tetragonal Au2AgSn (P4/mmm, tetragonal) by r2SCAN -> cell parameter a 3.654 Å, c-axis length 5.790 Å
tetragonal La2MoO6 (I41/acd, tetragonal), S_O (4-fold site), site fraction 1/24 by r2SCAN -> cell parameter a 5.907 Å, c-axis length 32.22 Å, mean distance between the dopant and its 4 nearest neighbours 2.636 Å, per-atom volume change ΔV/V0 4.031 %
tetragonal Ti2TaNi (P4/mmm, tetragonal) by r2SCAN -> cell parameter a 2.927 Å, c-axis length 7.245 Å, crystal density 8.970 g/cm3, ⟨dNN⟩ 2.680 Å, min. internuclear distance 2.603 Å
Bi2Te3-type In2Te3, Re_In, site fraction 1/14 by r2SCAN+rVV10 -> cell parameter a 4.274 Å, c-axis length 29.43 Å, mean distance between the dopant and its 6 nearest neighbours 2.699 Å, per-atom volume change ΔV/V0 0.707 %
monoclinic ordered GeS0.25Se0.75 (P21, monoclinic), Sb_Ge (site 4 of 4), site fraction 1/16 by r2SCAN+rVV10 -> cell parameter a 7.450 Å, lattice parameter b 4.549 Å, c-axis length 11.54 Å, mean distance between the dopant and its 3 nearest neighbours 2.682 Å, per-atom volume change ΔV/V0 0.448 %
wurtzite CdO (P63mc, hexagonal) by HSE06 -> cell parameter a 3.634 Å, c-axis length 5.704 Å, crystal density 6.537 g/cm3, ⟨dNN⟩ 2.193 Å, min. internuclear distance 2.193 Å; vs measured: CdO (rock salt, Fm-3m): density = 8.2386 g/cm³ (300 K, X-ray density)
trigonal Sr2TeBr2 (P-3m1, trigonal) by r2SCAN+D3(BJ) -> cell parameter a 4.836 Å, c-axis length 8.661 Å
HfTa3C2 (P-3m1) by r2SCAN -> cell parameter a 6.293 Å, c-axis length 5.027 Å